Calculations on CsTlO2 in R-3m with r2SCAN+D4 yield a mean clamped-ion dielectric constant of 5.105 and a polarization-averaged long-wavelength refractive index of 2.259.

Calculations on Cs<sub>4</sub>BaSr<sub>3</sub>As<sub>2</sub>Sb<sub>2</sub> in #42 with PBEsol (remark: doubtful) yield a mean clamped-ion dielectric constant of 6.543 and a polarization-averaged long-wavelength refractive index of 2.558.

Calculations on InSbF<sub>6</sub> in #12 (shear strain of +2.25% between the [100] and [010] directions) with PBEsol yield a mean clamped-ion dielectric constant of 2.787 and a polarization-averaged long-wavelength refractive index of 1.669.

With PBEsol, we obtain for monoclinic RbCN in #9 a mean clamped-ion dielectric constant of 2.106 and a polarization-averaged long-wavelength refractive index of 1.451.

With LDA, we obtain for double perovskite cesium sodium indium chloride a mean clamped-ion dielectric constant of 2.990, a polarization-averaged long-wavelength refractive index of 1.729 and a birefringence (n<sub>e</sub> − n<sub>o</sub>) of 0.000.

With PBEsol, we obtain for Na<sub>2</sub>S<sub>2</sub>O<sub>5</sub> in #11 a mean clamped-ion dielectric constant of 2.640 and a polarization-averaged long-wavelength refractive index of 1.625.

With SG4, we obtain for Ca<sub>3</sub>TaN<sub>3</sub> in #63 (remark: doubtful) a mean clamped-ion dielectric constant of 12.31 and a polarization-averaged long-wavelength refractive index of 3.508.

With SG4, we obtain for CaSn2Se3 in Immm (remark: doubtful) a mean clamped-ion dielectric constant of 18.39 and a polarization-averaged long-wavelength refractive index of 4.288.